The reaction [C2F3O2]* + Mo(CO)6 → [C2F3O2]Mo(CO)5* + CO at a full inhibitor layer of CF3COOH (bound by CF3COOH + OH* → C2O2F3* + H2O; 3.4 per nm²), less one molecule per cell, on a-SiO2 with a surface OH coverage of 4.1 per nm² (surface cell area 1.45 nm², p = 10 Pa) was studied in transition-state theory on r²SCAN+rVV10 (remark: not checked against measurements; an unconfirmed saddle; one patch of a glass that a learned potential made; the separated products may be too high; the slab has a lower form; with estimated vibrations), where its log10(r_net / s⁻¹) per site at 150 °C, competing reactions neglected equals -10.5, its log10(r_net / s⁻¹) per site at 250 °C, competing reactions neglected equals -8.4 and its log10(r_net / s⁻¹) per site at 350 °C, competing reactions neglected equals -7.0.
Within transition-state theory on optB88-vdW//r²SCAN+rVV10, the reaction N-H* + HfCpCl3 → N-Hf(C5H5)Cl2* + HCl (HfCpCl3 = trichloro(cyclopentadienyl)hafnium) at a full inhibitor layer of acetic acid (bound by AcOH + NH2* → C2H3O2* + NH3; 4.3 per nm²), less one molecule per cell, on amorphous Si3N4 surface with 4.3 NH2 nm⁻² and 4.3 NH nm⁻² (surface cell area 1.16 nm², p = 10 Pa) (remark: not checked against measurements; its edge-sharing tetrahedra may be unusually reactive; one patch of a glass that a learned potential made; the slab has a lower form; with estimated vibrations) is found to have a log10(r_net / s⁻¹) per site at 150 °C, competing reactions neglected of -8.1, a log10(r_net / s⁻¹) per site at 250 °C, competing reactions neglected of -5.2 and a log10(r_net / s⁻¹) per site at 350 °C, competing reactions neglected of -4.8.